{"formula": "α-Al2O3", "case": "H–Hf defect pair (H_i–Hf_Al), charge -2", "xc": "r2SCAN", "remark": "such values missed their lab check", "initial-state O 1s core-level binding energy shift relative to the pristine crystal for an atom 3.1 Å from the defect center [eV]": -0.52, "initial-state O 1s core-level binding energy shift relative to the pristine crystal for an atom 3.5 Å from the defect center [eV]": -1.08, "initial-state O 1s core-level binding energy shift relative to the pristine crystal for an atom 4.9 Å from the defect center [eV]": -1.18}
{"formula": "monoclinic HfO2", "sg": "P21/c", "case": "In on Hf's site next to Sn on Hf's site, charge -1", "xc": "r2SCAN", "remark": "such values missed their lab check", "O 1s binding energy shift from the defect-free crystal in the initial-state approximation, for one atom 1.4 Å from the defect centre (lower value of 2 site types at this distance) [eV]": -0.23, "initial-state O 1s core-level binding energy shift relative to the pristine crystal for an atom 1.4 Å from the defect center (higher value of 2 inequivalent site types at that distance) [eV]": -0.16, "initial-state O 1s core-level binding energy shift relative to the pristine crystal for an atom 2.4 Å from the defect center [eV]": -0.21, "initial-state O 1s core-level binding energy shift relative to the pristine crystal for an atom 2.5 Å from the defect center [eV]": -0.46, "O 1s binding energy shift from the defect-free crystal in the initial-state approximation, for one atom 2.9 Å from the defect centre (lower value of 2 site types at this distance) [eV]": -0.27, "initial-state O 1s core-level binding energy shift relative to the pristine crystal for an atom 2.9 Å from the defect center (higher value of 2 inequivalent site types at that distance) [eV]": 0.02}
{"formula": "monoclinic ZrO2", "case": "Ge–Ga defect pair (Ge_Zr–Ga_Zr), charge -3", "xc": "r2SCAN", "remark": "such values missed their lab check", "initial-state O 1s core-level binding energy shift relative to the pristine crystal for an atom 4.4 Å from the defect center [eV]": -0.87}
{"formula": "wurtzite BeO", "case": "H–vacancy defect pair (H_i–Va_O), charge -3", "xc": "r2SCAN", "remark": "such values missed their lab check", "initial-state O 1s core-level binding energy shift relative to the pristine crystal for an atom 2.1 Å from the defect center [eV]": -3.30, "initial-state O 1s core-level shift (CLS, binding-energy scale) from the perfect lattice for one atom in the shell 2.2 Å from the defect center, ranked 3rd of the shell's 3 site classes by decreasing value [eV]": -2.44, "initial-state O 1s core-level shift (ΔBE) from pristine bulk for one atom in the shell 2.2 Å from the defect center, ranked 2nd of the shell's 3 site classes by decreasing value [eV]": -2.37, "initial-state O 1s BE shift vs. pristine bulk (one atom at 2.2 Å from the defect center, highest-valued of 3 distinct environments there) [eV]": -2.18, "initial-state O 1s core-level binding energy shift relative to the pristine crystal for an atom 2.3 Å from the defect center [eV]": -1.55, "initial-state O 1s core-level binding energy shift relative to the pristine crystal for an atom 2.8 Å from the defect center [eV]": -1.57}
{"formula": "β-Ga2O3", "case": "Zn–C defect pair (Zn_Ga–C_O), charge +3, on the O site with 3 Ga at 1.84 to 1.94 Å and the Ga site with 4 O at 1.84 to 1.87 Å", "xc": "r2SCAN", "remark": "such values missed their lab check", "initial-state O 1s core-level binding energy shift relative to the pristine crystal for an atom 1.7 Å from the defect center [eV]": 2.25, "initial-state O 1s core-level binding energy shift relative to the pristine crystal for an atom 1.8 Å from the defect center [eV]": 2.87, "initial-state O 1s core-level binding energy shift relative to the pristine crystal for an atom 2.5 Å from the defect center [eV]": 0.34, "initial-state O 1s core-level binding energy shift relative to the pristine crystal for an atom 2.9 Å from the defect center [eV]": 3.24, "initial-state O 1s core-level binding energy shift relative to the pristine crystal for an atom 3.0 Å from the defect center [eV]": 1.19, "initial-state O 1s core-level binding energy shift relative to the pristine crystal for an atom 3.3 Å from the defect center [eV]": 1.03}
{"formula": "bixbyite In2O3", "sg": "Ia-3", "case": "Ti on In's site next to interstitial O, charge -1, on the In site with 6 O at 2.13 to 2.23 Å", "xc": "r2SCAN", "remark": "such values missed their lab check", "initial-state O 1s core-level binding energy shift relative to the pristine crystal for an atom 3.2 Å from the defect center [eV]": -0.38, "O 1s binding energy shift from the defect-free crystal in the initial-state approximation, for one atom 3.4 Å from the defect centre (lower value of 2 site types at this distance) [eV]": -0.80, "initial-state O 1s core-level binding energy shift relative to the pristine crystal for an atom 3.4 Å from the defect center (higher value of 2 inequivalent site types at that distance) [eV]": -0.37, "O 1s binding energy shift from the defect-free crystal in the initial-state approximation, for one atom 3.5 Å from the defect centre (lower value of 2 site types at this distance) [eV]": -0.84, "initial-state O 1s core-level binding energy shift relative to the pristine crystal for an atom 3.5 Å from the defect center (higher value of 2 inequivalent site types at that distance) [eV]": -0.19}
{"formula": "rutile TiO2", "sg": "P42/mnm, #136", "case": "vacancy–Al defect pair (Va_O–Al_Ti), charge +1", "xc": "r2SCAN", "remark": "such values missed their lab check", "ΔE_B(O 1s) relative to the perfect crystal (initial state, mean of 4 atoms 2.0 Å from the defect centre) [eV]": -0.21, "initial-state O 1s core-level binding energy shift relative to the pristine crystal for an atom 2.9 Å from the defect center [eV]": -0.06, "initial-state O 1s core-level binding energy shift relative to the pristine crystal for an atom 3.2 Å from the defect center [eV]": 0.07, "ΔE_B(O 1s) relative to the perfect crystal (initial state, mean of 4 atoms 3.4 Å from the defect centre) [eV]": 0.06, "initial-state O 1s core-level binding energy shift relative to the pristine crystal for an atom 3.5 Å from the defect center [eV]": 0.00, "ΔE_B(O 1s) relative to the perfect crystal (initial state, mean of 2 atoms 4.8 Å from the defect centre) [eV]": 0.44}
{"formula": "alpha-quartz SiO2", "sg": "P3221, #154", "case": "Na–Sn defect pair (Na_i–Sn_Si), charge +1", "xc": "r2SCAN", "remark": "such values missed their lab check", "initial-state O 1s core-level binding energy shift relative to the pristine crystal for an atom 1.3 Å from the defect center [eV]": 1.22, "initial-state O 1s core-level binding energy shift relative to the pristine crystal for an atom 2.2 Å from the defect center [eV]": 0.75, "initial-state O 1s core-level binding energy shift relative to the pristine crystal for an atom 2.4 Å from the defect center [eV]": 0.82, "initial-state O 1s core-level binding energy shift relative to the pristine crystal for an atom 2.6 Å from the defect center [eV]": 1.32, "initial-state Si 2p core-level binding energy shift relative to the pristine crystal for an atom 2.6 Å from the defect center [eV]": 0.92, "initial-state O 1s core-level binding energy shift relative to the pristine crystal for an atom 2.9 Å from the defect center [eV]": 1.17}